amorphous SiO2 with a surface F coverage of 4.1 nm⁻², band of the antisymmetric Si-F stretch of F bonded to Si (one mode per cell), 1.5 nm² cell
functional: r²SCAN+rVV10
remark: not checked against measurements; one small patch, and a learned potential made the glass
IR intensity per cell with the field normal to the surface: 100 km/mol

clean Si(001)-(2×1) surface, band of the As-H stretch of AsH2 bonded to Ge (the lower in wavenumber of 2 such; one mode per cell) at the reacting site after the step AsH3(g) → AsH2* + H* (at neighbouring atoms of two dimers in one row (bare Ge and bare Ge)), 2.4 nm² cell
functional: DFT (PBEsol)
remark: not checked against measurements; the product may have lower forms
IR intensity per cell with the field normal to the surface: 5.3 km/mol

β-Si3N4(0001) with 6.0 NH2 and 6.0 NH per nm², band of the rock of CH3 bonded to Si (mixed with the antisymmetric Si-C stretch of CH3 bonded to Si; skeletal bend at Si bonded to two C and two N; the 2nd highest in wavenumber of 4 such; one mode per cell) at the reacting site after the step N-H* + SiMe3(NMe2) → N-SiMe2(NMe2)* + CH4, 1.5 nm² cell
functional: rev-vdW-DF2
remark: not checked against measurements; the product may have lower forms
IR intensity per cell with the field normal to the surface: 7.2 km/mol

hydroxylated α-Al2O3(0001), with 15.3 bridging OH per nm², band of the O-H stretch of OH bonded to two Al (one mode per cell) at the reacting site before the step O-H* + O-MoF5* → (O)2MoF4* + HF (earlier: MoF6 binds at O-H and loses F as HF), 1.4 nm² cell
functional: r²SCAN+rVV10
remark: not checked against measurements
IR intensity per cell with the field normal to the surface: 14 km/mol